Calculated properties

CdCu2Sr2O2S2 [I4/mmm, no. 139] / PBEsol / enthalpy of formation: -1.3 eV atom⁻¹
ordered Ba0.5Ca0.5Te [P4/mmm, no. 123] / r²SCAN / enthalpy of formation: -1.9 eV atom⁻¹
Zn4YLa3Ca4 [Cm, no. 8] / SevenNet-0 (machine-learned potential) / enthalpy of formation: -0.2 eV atom⁻¹
ThCaBr6 [C2/m, no. 12] / r2SCAN+D3(BJ) / enthalpy of formation: -2.3 eV atom⁻¹
V3GaN [Cmcm] / r2SCAN+D3(BJ)-ATM / enthalpy of formation: -0.8 eV atom⁻¹
PbZnSeTe [R3m] / PBEsol+D3(BJ) / enthalpy of formation: -0.2 eV atom⁻¹
Ge3P4 [P-43m] / PBEsol / enthalpy of formation: 0.0 eV atom⁻¹
RhFeSi2 [P4/mmm, no. 123] / mBEEF / enthalpy of formation: -0.5 eV atom⁻¹
InGa2AlSb4 [R3m] / r²SCAN / enthalpy of formation: -0.2 eV atom⁻¹
Cd3CoFe2Rh3Sc3 [Imm2, no. 44] / LDA (remark: doubtful: it includes the strain energy of another functional's geometry) / enthalpy of formation: -0.3 eV atom⁻¹
MgSiP2 [Cm, no. 8] / RPA@r2SCAN / enthalpy of formation: -0.5 eV atom⁻¹
Ag3YMg2 [P4/mmm, no. 123] / LDA / enthalpy of formation: -0.3 eV atom⁻¹
PtRu2Nb [P4/mmm, no. 123] / rev-vdW-DF2 (remark: doubtful: it includes the strain energy of another functional's geometry) / enthalpy of formation: -0.4 eV atom⁻¹
In2AlY3O9 [Cc, no. 9] / r²SCAN / enthalpy of formation: -3.1 eV atom⁻¹
Zn2HgCdTe3Se [Cm, no. 8] / MACE-MPA-0+D3(BJ) (machine-learned potential) / enthalpy of formation: -0.3 eV atom⁻¹
Sn2PbMgTe4 [P2/m, no. 10] / vdW-DF-cx (remark: doubtful: it includes the strain energy of another functional's geometry) / enthalpy of formation: -0.4 eV atom⁻¹
HfYN2 [R-3m, no. 166] / optB88-vdW / enthalpy of formation: -2.1 eV atom⁻¹
BiRb3F6 [R3, no. 146] / SCAN+rVV10 / enthalpy of formation: -2.8 eV atom⁻¹
BaSrSn2S4 [P2/m] / WC / enthalpy of formation: -1.4 eV atom⁻¹
Li2RbSb [R-3m, no. 166] / MACE-MPA-0+D3(BJ) (machine-learned potential) / enthalpy of formation: -0.6 eV atom⁻¹
Bi6Y3LuLa2 [C2/m, no. 12] / r²SCAN / enthalpy of formation: -1.2 eV atom⁻¹
PoAlGaO4 [I-4m2, no. 119] / PBEsol / enthalpy of formation: -1.8 eV atom⁻¹
LiC2N2Br [C2/m, no. 12] / r²SCAN / enthalpy of formation: 0.1 eV atom⁻¹
Ti4In3 [P6/mmm] / HSE06 / enthalpy of formation: 0.0 eV atom⁻¹